First-principles data

* atomic phosphorus incorporated interstitially just below the (111)-oriented Rh surface, 1.8 P atoms/nm², most stable site 2.15 to 4.3 Å deep: BEEF-vdW on rescaled rev-vdW-DF2 geometries (remark: the same calculation in rev-vdW-DF2 missed its lab check on pure metals) solution energy of phosphorus with respect to gaseous PH3 less 3/2 H2 (exothermic negative) 0.47 eV, relative energy (on-surface phosphorus taken as zero) 2.52 eV
* SiHI2 on Co/Si-terminated CoSi(100) with preadsorbed Cp (1.9 nm⁻²), 1.56 nm² cell: r2SCAN+rVV10//rev-vdW-DF2 (remark: the same calculation in rev-vdW-DF2 missed its lab check on clean surfaces; the slab's lower magnetic state isn't used; the clean surface's cell may differ in width) ΔE_ads relative to the clean surface (positive = weaker adsorption) 0.22 eV
* atomic ruthenium on the Ru(10-15) surface precovered with oxygen at 13.3 atoms/nm², 1.35 nm² cell: optB88-vdW//rev-vdW-DF2 (remark: the same calculation in rev-vdW-DF2 missed its lab check on clean surfaces; the layer rearranges into a higher form than its reference, and a lower one may exist; the search may have missed a lower arrangement of the layer) E_f vs. bulk Ru 0.67 eV, ΔE_ads relative to the clean surface (positive = weaker adsorption) 0.28 eV
* HZO (#7), tungsten dopant on a hafnium site, polar orthorhombic phase, Hf and Zr in alternate (001) planes, charge -2, spin 1, about C1 symmetry, nucleus: O with 1 Hf at 2.03 Å, 2 Zr at 2.08 to 2.81 Å and 1 W at 2.10 Å, 2.1 Å from the atom with the most spin: PBEsol on HSE06 geometries (remark: this charge is never the stable one) isotropic part of the ¹⁷O hyperfine tensor 2.06 MHz, axial component of the ¹⁷O hyperfine tensor, (A∥ − A_iso)/2 2.23 MHz, ¹⁷O NQCC -2.43 MHz, N↑ − N↓ in the atom's Voronoi cell 0.079 electrons
* rhodium aluminide (#221), rhenium diffusion by exchange with a vacancy, on Al's site, paired with a vacancy of Al, rich limits set by the pure elements or spontaneous vacancies, ignoring other compounds: RPBE on r2SCAN geometries (remark: the same calculation in r2SCAN missed its lab check; diffusion in real samples may be far faster) diffusion activation energy at the equilibrium vacancy concentration under Rh-rich conditions 3.04 eV, diffusion activation energy at the equilibrium vacancy concentration under Al-rich conditions 4.63 eV
* C diffusion from a deeper to a shallower site at Al/Ru-terminated RuAl(110), 1.3 C atoms/nm², from its most stable site up to 2.15 Å deep to that on the surface: r2SCAN+rVV10 + harmonic transition-state theory on rescaled rev-vdW-DF2 geometries and vibrations (remark: not checked against measurements; the slab may have a lower magnetic state) decadic logarithm of the 200 °C rate coefficient in s⁻¹ 7.0, decadic logarithm of the 300 °C rate coefficient in s⁻¹ 8.1, decadic logarithm of the 400 °C rate coefficient in s⁻¹ 8.8
* H/Si(110) at a coverage of one H on every top-layer Si atom, etch step H2O2(g) → H2O (near the surface, with no covalent bond to it) + O (on the site's own Si and its neighbour Si), with the surface's Si-Si parted (the first reaction of H2O2 near the Si-Si back bond of (*Si)(*SiH)2SiF), 1.25 nm² cell: transition-state theory on r2SCAN+rVV10 (remark: this method missed its lab check on barriers; a structure isn't fully relaxed; another bond may react more easily) log10 of the elementary-step rate per free surface site in s⁻¹ from the gas at p = 1 Torr and T = 25 °C -3.0, log10 of the elementary-step rate per free surface site in s⁻¹ from the gas at p = 1 Torr and T = 250 °C -0.7, log10 of the elementary-step rate per free surface site in s⁻¹ from the gas at p = 1 Torr and T = 600 °C 0.7, log10 of the rate constant in s⁻¹ for reaction from the adsorbed state at 25 °C 2.7, log10 of the rate constant in s⁻¹ for reaction from the adsorbed state at 250 °C 6.7, log10 of the rate constant in s⁻¹ for reaction from the adsorbed state at 600 °C 8.9
* a-In–Ga–Zn–O with cation ratio In:Ga:Zn = 3:2:1, O atom (neighbours Ga at 1.97 Å (which has 4 O), Zn at 1.99 Å (4 O), In at 2.18 Å (5 O), In at 2.22 Å (6 O); 2.63 Å from the defect) at an O vacancy holding one H (charge +1; as H on metal; the missing O was bonded to 1 In, 1 Ga and 1 Zn; nearest metals Ga at 1.7 Å, In at 2.0 Å, Zn at 3.2 Å, Ga at 3.2 Å and In at 3.7 Å): LAK ΔSCF on r2SCAN geometries (remark: not checked against measurements; a learned potential made the glass; includes a lasting rearrangement of the glass; without the cell's charged background, about 0.2 eV higher per unit of positive charge) ΔBE(O 1s) relative to the O mean in the defect-free film 0.40 eV
* post-reactive complex in the gas-phase reaction of WH2Cl4 with H2 to give WH3Cl3 and HCl, singlet: r2SCAN-D4//ωB97X-D3(BJ) (ωB97X-V for some structures) (remark: not checked against measurements) H(298 K) − ΣH(free reactants, 298 K) 40.3 kJ mol⁻¹
* a shorted capacitor of wurtzite Al0.67Sc0.33N (0001) between Ti-ended TiN(111) electrodes, 8 cation planes thick, ordered alloy with zigzag chains of the rarer cation, rock-salt TiN strained to fit the film, abrupt single-domain model, with Mo in place of the metal of the electrode's first plane at its top interface: LDA on r2SCAN+rVV10 geometries (remark: not checked against measurements; the electrode is strained by up to 5.6%; an electrode reconstructed) average electron barrier of the two contacts, poled up minus poled down -0.09 eV, net energy change on reversing the polarization from down to up -0.62 J/m²
* the reaction cyclo[CCHCHCHCHCH]* → cyclo[CCCHCHCHCH]* + H* on Si/Ti-terminated Ti5Si3(0001): RPBE//rev-vdW-DF2 (remark: not checked against measurements; the program warned about an electronic state) reaction energy with each species adsorbed separately -1.70 eV
* fourth transition state in the aqueous cleavage of the Si-O bond of SiF3-OSi(OH)3 (a cluster model of SiO2) by H2O2 (keeping its O-O bond), 3 further explicit waters, etchant at 1 mol/L, associative path; at this point: Si-O breaks and H transfer: ωB97M-V/SMD//B3LYP-D4 Wiberg bond index (WBI) for the Si-O bond to the departing group 0.16, IAO partial charge of the central Si 1.99 e, IAO charge q(O) of the leaving atom -0.88 e
* zinc-blende SiGe (F-43m), Sn on Ge's site next to interstitial H, an ordered alloy, charge 0, spin 1/2, about C3v symmetry, nucleus: Si with 4 Ge at 2.40 Å, 6.14 Å from the atom with the most spin, mean of 3 alike: HSE06 hybrid DFT (remark: this charge is never the stable one; sensitive to the k-mesh; rough, as it's sensitive to the k-mesh; the isotropic part lacks core polarization) eigenvalue of A(²⁹Si) closest to zero -4.02 MHz, ²⁹Si principal hyperfine coupling constant (intermediate in magnitude) -4.45 MHz, largest-magnitude principal component of A(²⁹Si) -9.30 MHz
* reaction MoH2Cp2* → MoHCp2* + H* on Mo(321) precovered with 10.8 H per nm², 1.67 nm² cell: rev-vdW-DF2 (remark: this method missed its lab check on clean surfaces' barriers) transition-state level on the energy profile, with the gas-phase reactant as zero -3.08 eV, change in transition-state energy from the clean surface, with both energies relative to the gas 1.40 eV
* interstitial Si near the interface of SiO2 on Si3N4, 2.4 Å into the amorphous Si3N4 from interface 1, bonded to 2 N + 1 O + 1 Si at charge +2, bonded to 2 N + 1 Si at charge -2: HISS (remark: one site in one model; includes a wider rearrangement of the stack; the defect moves or rebonds away from this site; its depth differs with its charge; the same calculation in HSE06 missed its lab check) effective correlation energy U_eff at charge state 0 1.84 eV, effective correlation energy U_eff at charge state -1 0.02 eV
* SiBrCl adsorbed on Sc/Si-terminated ScSi(010) (axes c < a < b): r2SCAN+rVV10//rev-vdW-DF2 (remark: the same calculation in rev-vdW-DF2 missed its lab check; some starts fell apart, so it may be short-lived) formation energy (gas-phase reference states: HCl, SiH4, HBr, H2) -3.46 eV
* a-InGaO (In:Ga = 1:2), In atom (bonded to 5 O; 2.63 Å from the defect) at interstitial H (charge -1; as a hydroxyl; nearest metals Ga at 2.4 Å, Ga at 2.4 Å, Ga at 2.5 Å, In at 2.6 Å and Ga at 3.1 Å): HSE06 on r2SCAN geometries (remark: such values missed their lab check, which had only other elements; a learned potential made the glass; metals trap two of the electrons, and in HSE06 such forms are almost never as stable as charge +1; includes a lasting rearrangement of the glass) C_Q (e²qQ/h) of ¹¹⁵In 80 MHz
* a-InGaO (In:Ga = 3:1), In atom (bonded to 6 O; 3.59 Å from the defect) at interstitial H (charge -1; as H on metal; nearest metals Ga at 1.7 Å, In at 2.0 Å, Ga at 2.6 Å, In at 3.6 Å and Ga at 3.7 Å): HSE06 on r2SCAN geometries (remark: such values missed their lab check, which had only other elements; a learned potential made the glass; usually not the lowest form at this charge) C_Q (e²qQ/h) of ¹¹⁵In -217 MHz
* W(CO)6 on α-cristobalite SiO2 (101) with 4.9 CH3 groups bonded to Si per square nanometre, coverage 0.61 per nm², intact: RPBE-D3//r2SCAN+rVV10 (remark: not checked against measurements) E_ads (negative for stable adsorption) -0.42 eV
* HfSiO4 (I41/amd), Al on Si's site next to Si on Hf's site, charge 0, spin 1/2, about C1 symmetry, nucleus: Al with 4 O at 1.73 to 1.87 Å, part of the defect, 1.87 Å from the atom with the most spin: r2SCAN on HSE06 geometries (remark: a lower, rearranged state exists; the isotropic part lacks core polarization) isotropic component of the aluminum-27 hyperfine interaction -12.6 MHz, ²⁷Al dipolar hyperfine coupling b (A_∥ = a_iso + 2b) 0.74 MHz
* diamond (carbon), complex of beryllium at a substitutional site and tin at a substitutional site, charge -1, spin 1/2, about C3v symmetry, nucleus: C with 4 C at 1.54 to 1.57 Å, 2.4 Å from the atom with the most spin, mean of 3 alike: HSE06 hybrid DFT smallest-magnitude principal component of the carbon-13 HFC tensor 19.2 MHz, principal ¹³C hyperfine coupling constant of intermediate magnitude 19.4 MHz, largest-magnitude principal value of the ¹³C hyperfine tensor 21.7 MHz, core-polarization contribution to the ¹³C isotropic hyperfine coupling constant -0.20 MHz
* wurtzite GaN (P63mc), As on N's site next to interstitial N, net spin 0 μB at charge +1 and 1 μB at charge 0, in a metastable form at charge +1: r2SCAN meta-GGA (remark: the pair isn't bound at some charges; such energies were too low in their lab check) E_em^vert (e⁻ capture, initial q = +1) 0.94 eV, vertical photoionisation energy for electron release from charge state 0 1.78 eV, vertical transition energy for radiative hole capture, initial charge state 0 0.59 eV, E_opt (vertical), hole photoionization to the valence band from charge +1 1.43 eV
* unfunctionalized TiN(100), ordered monolayer of the phosphonic acid C11H23O3P (R-PO(OH)2 → RPO3H* + ½ H2, R = undec-10-enyl), 4.48 molecules per nm², 2 per cell: rev-vdW-DF2 (remark: this kind of calculation missed its lab check; such tilts were far too large) tail tilt ⟨θ⟩ from the surface normal 42.5 deg
* a-GaZnO (Ga:Zn = 1:1), O atom (neighbours Ga at 1.79 Å (which has 4 O), Ga at 1.81 Å (5 O), Zn at 2.03 Å (4 O)), defect-free, quenched sample 3, 1 eV broadening, energy scale calibrated to ZnO's measured peak: r2SCAN with a full core hole (remark: such values missed their lab check; a learned potential made the glass) O K-edge XANES onset energy at σ = 0.25 Mb 532.54 eV, O K-edge absorption centroid position in the 528–548 eV window 539.20 eV, O K-edge XAS peak position (1st of 2 peaks) 537.7 eV, energy position of oxygen K-edge XANES peak 2 of 2 542.2 eV
* AlH(CH3)2(a) → Al(CH3)2(a) + H(a) on Al-terminated Al3Ti(110) predosed to a coverage of 15.0 F atoms/nm², 1.4 nm² cell: rev-vdW-DF2 (remark: this method missed its lab check on clean surfaces' barriers; the surface itself rearranges; an adsorbed state may be short-lived; the layer has a lower arrangement that the search missed; the saddle has no imaginary mode on a rigid slab; may include a further rebuilding of the surface) E_a from the adsorbed reactant 0.21 eV
* Hf(NMe2)4 adsorbed on hydroxylated monoclinic ZrO2(001), with 7.5 bridging OH per nm², coverage 0.93 per nm², reacted: HfC8H26N4 (with H2 from the surface, on O): HSE06-D3//r2SCAN+rVV10 (remark: not checked against measurements; other products may be lower) E_ads for reactive adsorption from the gas phase (negative if exothermic) -3.27 eV
* aluminum nitride, complex of a gallium dopant on an aluminum site and a titanium dopant on an aluminum site, charge +1, atom: N with 2 Al at 1.91 Å, 1 Ti at 1.92 Å and 1 Ga at 1.99 Å, 1.9 Å from the defect: PBEsol ΔSCF on r2SCAN geometries (remark: such values missed their lab check) N 1s core-level shift (CLS) referenced to the ideal bulk crystal 0.84 eV
* amorphous In-Zn oxide (In:Zn = 1:5), O atom (bonded to 4 Zn; 2.97 Å from the defect) at an O vacancy holding one H (charge -1; as H on metal; the missing O was bonded to 1 In and 3 Zn; nearest metals Zn at 1.9 Å, Zn at 2.0 Å, Zn at 2.1 Å, In at 2.6 Å and Zn at 3.1 Å): LAK on r2SCAN geometries (remark: such values missed their lab check; a learned potential made the glass; metals trap two of the electrons, and in HSE06 such forms are almost never as stable as charge +1) C_Q(¹⁷O) -1.82 MHz
* a free-standing (101) film of 6 cation layers cut from anatase (I41/amd) TiO2, 2×1 cell, bare, doped with 1 Mg for Ti and 1 O vacancy per 39 Å² cell, dopants in the second cation layer: one-shot HSE06 on r2SCAN+rVV10 orbitals and geometries (remark: not checked against measurements) solution energy (taking up rock-salt MgO and giving off rutile TiO2) 1.285 eV per Mg
* Ti(0001) with 7.6×10¹⁴ F/cm² on its terrace, etch step *TiF3 + *F → TiF4(g) (the Ti is an adatom, and takes F from the terrace), 1.19 nm² cell: transition-state theory on r2SCAN+rVV10 (remark: not checked against measurements; a higher saddle may lie on the way; r2SCAN+rVV10's magnetism here may be an artefact; the products lie above the transition state) log10 of the rate constant for crossing the barrier (in s⁻¹) at 25 °C -1.8, log10 of the rate constant for crossing the barrier (in s⁻¹) at 250 °C 4.5, log10 of the rate constant for crossing the barrier (in s⁻¹) at 600 °C 7.9
* a C vacancy near the interface of SiO2 on the polar faces of 4H-SiC (model 3), 3.2 Å into the 4H-SiC from interface 2, the C face, (000-1), of 4H-SiC against SiO2, at a site bonded to 4 Si: HSE06 hybrid DFT (remark: one site in one model; a nearby site is lower; a lower state of another sort isn't counted; includes a wider rearrangement of the stack; involves a charge that breaks a bond of the interface's own; this method missed its lab check) effective correlation energy U_eff at charge state +1 -0.28 eV
* gaseous WO(NH2)F3: ωB97X-D3(BJ) net dipole moment 2.83 D